Simulation summary

cubic Al (space group Fm-3m), substitutional Mg (Al site) at the 1/2⟨110⟩ dislocation of edge character, Burgers vector 1/2⟨110⟩, line along ⟨112⟩, glide plane (111), one defect per 9.8 Å of line by r2SCAN on PBEsol geometries (remark: this method missed its lab check) => dislocation binding energy Eb (Eb > 0 means attraction) 0.22 eV
pristine W(110), reaction Hf(NO3)4 → HfN4O12* (with its ring open) at a full inhibitor layer of (dimethylamino)trimethylsilane (bound by SiMe3(NMe2) → SiC5H14N* + ½ H2; 2.0 per nm²), 1.48 nm² cell, gas at 10 Pa by transition-state theory on r2SCAN+rVV10 (remark: not checked against measurements; an upper limit; other bonds change too; the adsorbed precursor is ionized, so this holds only at about one per cell; the inhibitors move aside, over an unknown barrier; with estimated vibrations) => base-10 logarithm of the per-site net rate in s⁻¹ at 150 °C, assuming no competing reactions 4.1, base-10 logarithm of the per-site net rate in s⁻¹ at 250 °C, assuming no competing reactions 4.0, base-10 logarithm of the per-site net rate in s⁻¹ at 350 °C, assuming no competing reactions 4.0
O-covered Ru(10-10) at a coverage of 26.2 O atoms/nm², starting from the clean surface, 0.92 nm² cell by r2SCAN+rVV10 (remark: a rebuilt layer, which a real surface needn't reach; r2SCAN+rVV10's magnetism here may be an artefact; this method missed its lab check on level shifts) => work function Φ 5.73 eV, work function change upon surface modification 0.87 eV
a-In–Ga–Zn–O with cation ratio In:Ga:Zn = 3:1:2, In atom (bonded to 6 O; 3.51 Å from the defect) at an O vacancy holding two H (charge 0; as two H on metals; the missing O was bonded to 4 In; nearest metals In at 1.9 Å, In at 2.2 Å, In at 2.4 Å, In at 2.4 Å and Ga at 3.4 Å) by LAK on r2SCAN geometries (remark: such values missed their lab check, which had only other elements; a learned potential made the glass) => ¹¹⁵In quadrupole coupling C_Q (eQV_zz/h) -247 MHz
HCl/Si(100)-(2×1) with NH2 and H on opposite ends of each dimer and every NH2 on the same side of the row, coverage 0.85 per nm², intact by r2SCAN+rVV10 (remark: not checked against measurements; at best metastable, as a reacted form is lower in r2SCAN+rVV10) => ΔE_ads (negative means binding) -0.25 eV
gas-phase dissociative electron attachment e⁻ + SiH2(iPr) → SiH(iPr) + H⁻ by B2GP-PLYP-D3(BJ)//ωB97X-D3(BJ) (remark: not checked against measurements) => thermodynamic threshold (T = 0 K) 2.38 eV
hydroxylated (001)-oriented monoclinic HfO2 surface with 7.6 × 10¹⁴ bridging OH/cm², band of the symmetric C-H stretch of CH3 bonded to Si (3 modes per cell) at the reacting site after the step O-H* + SiMe3(NMe2) → O-SiMe3* + HNMe2, 1.1 nm² cell by rev-vdW-DF2 (remark: not checked against measurements; the product may have lower forms) => per-cell infrared absorption intensity for light polarized normal to the surface 1.6 km/mol
Si dangling bond back-bonded to two Si and one O near the interface of the HfO2/SiO2/Si(001) stack, 0.6 Å into the Si from interface 1, the upper (001) face of Si against SiO2, total charge 0, reaction: Si-H + H′2 → Si-H′ + HH′ by HISS (remark: one path at one site in one model; the same calculation in HSE06 missed its lab check) => relative energy of the initial configuration (zero: neutral passivated defect alone + gaseous H2) 0.54 eV, final-state energy relative to the isolated neutral passivated site and gas-phase H2 0.12 eV
bare (111) surface of Cu2O, ordered monolayer of the thiol C10H5F17S (R-SH → RS* + H*, R = 1H,1H,2H,2H-perfluorodecyl, H* on a surface anion), 3.23 molecules per nm², 1 per cell by r2SCAN+rVV10 on rev-vdW-DF2 geometries (remark: not checked against measurements; a non-stoichiometric surface may be more stable; includes a rearrangement of the surface) => ΔE_rxn per molecule (vs uncoated surface + gas, negative if favourable) -2.80 eV
Sn-doped tetragonal HfO2 (P42/nmc) with 25% of the cation sites substituted, stress-free, one quasi-random Hf24Sn8O64 cell by r2SCAN+rVV10 (remark: the tetragonal cell is distorted, and is tetragonal only on average) => ECN of Sn 5.7, average bond length lav of Sn 2.061 Å, ECN of Hf 6.2, average bond length lav of Hf 2.119 Å, ECN of O 3.0, average bond length lav of O 2.104 Å
quartz (SiO2) (space group P3_221), vacancy–carbon complex (V(O)–C(Si)), charge -1, spin 1/2, about C1 symmetry, nucleus: Si with 3 O at 1.61 to 1.65 Å and 1 C at 1.87 Å, 1.87 Å from the atom with the most spin by DD-PBE0 on HSE06 geometries => net spin within the atom's Voronoi cell 0.040 electrons
gas-phase dissociative ionization e⁻ + HiPr-amd → CH3CHNC(CH3)NHCH(CH3)2 + CH3⁺ + 2 e⁻, parent molecule: N,N'-diisopropylacetamidine by B2GP-PLYP-D3(BJ)//ωB97X-D3(BJ) (remark: this method's mean absolute error is over its lab check's limit) => thermodynamic threshold (T = 0 K) 12.91 eV
gas-phase dissociation Nb(NtBu)Cl2⁻ → NbCl2⁻ + NtBu by ωB97M-V//ωB97X-D3(BJ) (remark: not checked against measurements; far from the other functionals; a ground state's spin is unsure) => reaction energy for dissociation at 0 K 5.49 eV
gaseous [W(NH2)5]2 by PBE0-D3(BJ) (remark: a ground state's spin is unsure) => singlet–triplet gap, E(triplet) − E(singlet) -0.2 kJ mol⁻¹
tetragonal CaCo2Si2 (space group I4/mmm), r2SCAN structure by LAK + Boltzmann transport with a constant mean free path (remark: the same calculation in r2SCAN missed its lab check) => nH(295 K) from the magnitude of the mean Hall coefficient 12.2 ×10²² cm⁻³, 295 K Hall mobility per nm of MFP 0.313 cm²/Vs
one adsorbed tungsten atom at a step with a triangular microfacet (B type) on the (111) surface of rhodium by transition-state theory on r2SCAN+rVV10 with PBEsol's prefactor (remark: this method missed its lab check on barriers; the adatom is metastable, as it's lower once it enters or rearranges the surface; the slab's magnetism may be an artefact; the prefactor is assumed, and may be tenfold off; only a scale, as the barrier is under 3 kT) => exchange rate per path for step descent at 25 °C 2.3e+11 s⁻¹, exchange rate per path for step descent at 100 °C 3.8e+11 s⁻¹, exchange rate per path for step descent at 250 °C 6.7e+11 s⁻¹, exchange rate per path for step descent at 400 °C 9.1e+11 s⁻¹